HSEsol predicts that copper-site vanadium in chalcopyrite GaCuTe$_{2}$ (I-42d) (sublattice concentration 1/10) has a theoretical gap between the highest occupied and lowest unoccupied levels of 0.680 eV, a total spin moment m$_{s}$ of the cell of 4 μB and a largest on-site spin moment of 3.033 μB.
HSE06 hybrid DFT predicts that tungsten-site gadolinium (GdW) in beta-WSi$_{2}$ (sublattice concentration 1/9) has a theoretical gap between the highest occupied and lowest unoccupied levels of 0.000 eV.
HSE06 hybrid DFT predicts that a neutral sulfur vacancy (VS) (next to 2 Mo and 1 W) in a sheet of MoWZrS$_{6}$ (27-atom supercell) has a theoretical gap between the highest occupied and lowest unoccupied levels of 0.495 eV.
DFT-LDA gives HgCd$_{2}$Se$_{2}$Te (Cm) a theoretical gap between the highest occupied and lowest unoccupied levels of 0.000 eV.
WC gives a neutral tellurium antisite on the germanium site (TeGe) (site 2 of 4) in Sn$_{4}$Ge$_{4}$SeTe$_{7}$ (P1) (32-atom supercell) a theoretical gap between the highest occupied and lowest unoccupied levels of 0.046 eV.
TASK predicts that a neutral silver vacancy (VAg) (site 1 of 2) in AgS$_{2}$ (P2/c) (24-atom supercell) has a theoretical gap between the highest occupied and lowest unoccupied levels of 0.000 eV.
HSE06 hybrid DFT gives sulfur-site arsenic (AsS) (next to 3 Ba and 3 Ca) in CaBa$_{2}$S$_{3}$ (P-3m1) (sublattice concentration 1/12) a theoretical gap between the highest occupied and lowest unoccupied levels of 1.080 eV, a total spin moment m$_{s}$ of the cell of 1 μB and a largest on-site spin moment of 0.339 μB.
r2SCAN+rVV10 gives Sb substituting for Hg (site 1 of 4) in CdHg4Zn3Te8 (Cm) (1 in 12) a theoretical gap between the highest occupied and lowest unoccupied levels of 0.000 eV.
HISS predicts that bismuth-site tin (SnBi) in Bi$_{2}$Sr$_{3}$Se$_{6}$ (R-3m) (sublattice concentration 1/6) has a theoretical gap between the highest occupied and lowest unoccupied levels of 0.591 eV, a total spin moment m$_{s}$ of the cell of 1 μB and a largest on-site spin moment of 0.214 μB.
DFT (PBEsol) gives a neutral germanium vacancy (VGe) (6-fold site) in ZnCdGeO$_{4}$ (Cm) (28-atom supercell) a theoretical gap between the highest occupied and lowest unoccupied levels of 0.000 eV.
HSE06 hybrid DFT predicts that a neutral phosphorus self-interstitial (P$_{i}$) in Al$_{5}$P$_{4}$Sb (Cm) (30-atom supercell) has a theoretical gap between the highest occupied and lowest unoccupied levels of 0.000 eV.
RS-DDH gives Mg2AlBiO6 (R3) a theoretical gap between the highest occupied and lowest unoccupied levels of 3.688 eV.